{"compound": "ZrTi₄", "space_group": "C2/m", "system": "W at the Ti position (W_Ti), substituted fraction x = 1/24", "method": "PET-OMat-S (machine-learned potential)", "ΔE_sub [eV]": 0.51}
{"compound": "Mg₂PtSn(112̄0) surface", "space_group": "P6₃/mmc", "system": "slab thickness = 11.5 Å", "method": "DFT-LDA", "remark": "doubtful", "mean density of states in a window of roughly ±0.2 eV centred on E_F [states/eV per atom]": 0.263}
{"compound": "Sc₆As₂Te₃Se", "space_group": "C2/m", "system": "neutral Se-on-As antisite defect (Se_As), 36 atoms per supercell, pure elements as reference", "method": "OFR2", "remark": "doubtful: it includes the strain energy of another functional's geometry", "defect formation energy [eV]": -0.18}
{"compound": "Ag3AuIn8", "space_group": "P422", "method": "SG4", "compression modulus [GPa]": 71}